Simulation summary

Formula	Symmetry	System	Functional	Remark	Result
ZrTiSi2O8	Pm	N substituting for O (site 5 of 6), 6.25% N	DFT (PBEsol)	-	net spin magnetisation per cell 1 Bohr magnetons; maximum site-projected spin moment 0.527 Bohr magnetons
In2GaAlO6	R3	neutral In vacancy (site 1 of 2), 40-atom cell	DFT (PBEsol)	-	net spin magnetisation per cell 2.999 Bohr magnetons; maximum site-projected spin moment 0.352 Bohr magnetons
2H-tungsten diselenide	No. 194	substitutional vanadium impurity at the tungsten site, 12.5% V-doped, under -0.5% (0001) epitaxial strain	vdW-DF-C09	doubtful: the moment doesn't fit the electron count, so bands are partly filled on this k-mesh	net spin magnetisation per cell 0.669 Bohr magnetons; maximum site-projected spin moment 0.316 Bohr magnetons
monoclinic magnesium copper oxide MgCu2O4	No. 15	neutral magnesium vacancy defect, calculated in a cell of 28 atoms	DFT (PBE)	-	net spin magnetisation per cell 2 Bohr magnetons; maximum site-projected spin moment 0.231 Bohr magnetons
monoclinic GeSiN2O	No. 9	substitutional aluminum impurity at the germanium site, doped with 16.7% aluminum	DFT-LDA	-	net spin magnetisation per cell 0.964 Bohr magnetons; maximum site-projected spin moment 0.122 Bohr magnetons
VS2O8	R3	F substituting for O (site 8 of 8), 1 in 24	r2SCAN+D3(BJ)	-	net spin magnetisation per cell 4 Bohr magnetons; maximum site-projected spin moment 1.445 Bohr magnetons
tetragonal CZTS	No. 82	substitutional manganese impurity at the copper site (site 2 of 2), 25% Mn-doped, under -0.8% (001) epitaxial strain	DFT (PBE)	doubtful: the moment doesn't fit the electron count, so bands are partly filled on this k-mesh	net spin magnetisation per cell 4.173 Bohr magnetons; maximum site-projected spin moment 4.118 Bohr magnetons
hexagonal tungsten molybdenum sulfide WMoS4	No. 187	neutral molybdenum self-interstitial, calculated in a cell of 24 atoms	DFT (PBEsol)	doubtful	net spin magnetisation per cell 0.000 Bohr magnetons; maximum site-projected spin moment 0.000 Bohr magnetons
BaEuSi4	P-3m1	neutral Ba vacancy, 24-atom cell	DFT (PBE)	doubtful	net spin magnetisation per cell 27.72 Bohr magnetons
Y2TaNbO8	C2	P substituting for O (site 4 of 4), 1 in 16	rVV10	-	net spin magnetisation per cell 1 Bohr magnetons; maximum site-projected spin moment 0.313 Bohr magnetons
Co3IrSi4	R3	Ga substituting for Si (next to 6 Co, 1 Ir and 6 Si), 1 in 16	DFT (PBE)	doubtful	net spin magnetisation per cell 0.290 Bohr magnetons; maximum site-projected spin moment 0.040 Bohr magnetons
YSc4N5	R-3m	neutral Sc vacancy (site 2 of 2), 30-atom cell	vdW-DF2	doubtful: the moment doesn't fit the electron count, so bands are partly filled on this k-mesh	net spin magnetisation per cell 1.86 Bohr magnetons; maximum site-projected spin moment 0.259 Bohr magnetons
monoclinic bismuth titanium tungsten oxide Bi2TiWO8	No. 5	substitutional nitrogen impurity at the oxygen site (site 4 of 4), doped with 12.5% nitrogen	DFT (PBEsol)	-	net spin magnetisation per cell 1 Bohr magnetons; maximum site-projected spin moment 0.271 Bohr magnetons
Al3As2Sb	P3m1	Sn substituting for Sb, 1 in 4	mBJ	doubtful: the moment doesn't fit the electron count, so bands are partly filled on this k-mesh	net spin magnetisation per cell 0.556 Bohr magnetons; maximum site-projected spin moment 0.194 Bohr magnetons
monoclinic SiGe5N8	No. 6	neutral nitrogen vacancy defect (site 1 of 8), calculated in a cell of 28 atoms	DFT (PBEsol)	doubtful: the moment doesn't fit the electron count, so bands are partly filled on this k-mesh	net spin magnetisation per cell 0.889 Bohr magnetons; maximum site-projected spin moment 0.157 Bohr magnetons
W2Mo2SSe7	P3m1	Nb substituting for W (site 2 of 2), 1 in 6	PBE+D3(BJ)	doubtful	net spin magnetisation per cell 0.500 Bohr magnetons; maximum site-projected spin moment 0.093 Bohr magnetons
hexagonal cesium calcium bromide	No. 194	neutral bromine vacancy defect, calculated in a cell of 30 atoms	PBE+D3	-	net spin magnetisation per cell 1 Bohr magnetons; maximum site-projected spin moment 0.447 Bohr magnetons
ZrSnS2Se2	P3m1	In substituting for Sn, 1 in 4	AM05	doubtful	net spin magnetisation per cell 0.001 Bohr magnetons; maximum site-projected spin moment 0.000 Bohr magnetons
hexagonal GeSiC2	No. 187	neutral germanium vacancy defect, calculated in a cell of 36 atoms	r2SCAN+rVV10	-	net spin magnetisation per cell 4 Bohr magnetons; maximum site-projected spin moment 0.606 Bohr magnetons
cubic cesium potassium bromide CsK3Br4	No. 229	substitutional sulfur impurity at the bromine site, 1-in-16 replacement	DFT (PBE)	-	net spin magnetisation per cell 1 Bohr magnetons; maximum site-projected spin moment 0.431 Bohr magnetons
β-Si3N4	P63/m	Se substituting for N (site 1 of 2), 1 in 16	DFT-LDA	doubtful: the moment doesn't fit the electron count, so bands are partly filled on this k-mesh	net spin magnetisation per cell 0.500 Bohr magnetons; maximum site-projected spin moment 0.140 Bohr magnetons
rhombohedral sodium yttrium sulfide	No. 166	neutral yttrium vacancy defect, calculated in a cell of 28 atoms	DFT (PBEsol)	doubtful: the moment doesn't fit the electron count, so bands are partly filled on this k-mesh	net spin magnetisation per cell 2.567 Bohr magnetons; maximum site-projected spin moment 0.202 Bohr magnetons
K4ZnP2	R-3m	S substituting for P, 1 in 8	DFT (PBEsol)	doubtful: the moment doesn't fit the electron count, so bands are partly filled on this k-mesh	net spin magnetisation per cell 0.750 Bohr magnetons; maximum site-projected spin moment 0.023 Bohr magnetons
Mo4S5Se3	P3m1	Fe substituting for Mo (site 1 of 4), 1 in 12	PBE+D3(BJ)	-	net spin magnetisation per cell 1.998 Bohr magnetons; maximum site-projected spin moment 1.310 Bohr magnetons
cubic Ga4SbAs3	No. 215	neutral gallium on the arsenic site, calculated in a cell of 32 atoms	WC	doubtful	net spin magnetisation per cell 0.126 Bohr magnetons; maximum site-projected spin moment 0.026 Bohr magnetons
trigonal Cd2SSe	No. 156	substitutional antimony impurity at the selenium site (site 1 of 3), 1-in-9 replacement	DFT-LDA	doubtful: the moment doesn't fit the electron count, so bands are partly filled on this k-mesh	net spin magnetisation per cell 0.555 Bohr magnetons; maximum site-projected spin moment 0.260 Bohr magnetons
HfSnO4	Cmmm	neutral Sn vacancy, under +1.6% of biaxial strain in the (100) plane ({110} on the underlying tetragonal axes), 24-atom cell	SCAN	-	net spin magnetisation per cell 4 Bohr magnetons; maximum site-projected spin moment 0.700 Bohr magnetons
monoclinic bismuth vanadate	No. 15	substitutional silicon impurity at the bismuth site, 1-in-4 replacement	DFT (r2SCAN)	-	net spin magnetisation per cell 1 Bohr magnetons; maximum site-projected spin moment 0.964 Bohr magnetons
cubic manganese hexafluorozirconate	-	neutral interstitial hydrogen, calculated in a cell of 32 atoms	optB88-vdW	-	net spin magnetisation per cell 21 Bohr magnetons; maximum site-projected spin moment 4.626 Bohr magnetons
monoclinic magnesium zinc oxide MgZnO2	No. 8	neutral magnesium vacancy defect (site 3 of 4), calculated in a cell of 32 atoms	DFT-LDA	-	net spin magnetisation per cell 2 Bohr magnetons; maximum site-projected spin moment 0.433 Bohr magnetons
tetragonal aluminum gallium nitride AlGaN2	No. 115	neutral aluminum vacancy defect, calculated in a cell of 32 atoms	DFT (r2SCAN)	doubtful: the cell, or its vacuum, may be too small for this result	net spin magnetisation per cell 1 Bohr magnetons; maximum site-projected spin moment 0.355 Bohr magnetons
rhombohedral ZnCd3SSe3	No. 160	neutral cadmium vacancy defect, calculated in a cell of 32 atoms	DFT (PBE)	doubtful: the moment doesn't fit the electron count, so bands are partly filled on this k-mesh	net spin magnetisation per cell 0.889 Bohr magnetons; maximum site-projected spin moment 0.139 Bohr magnetons